Calculations on IrCo6Ni5 (space group No. 65) (uniaxial [001] strain of +4.5%) with r2SCAN yield a V/N of 11.2 Å³ per atom.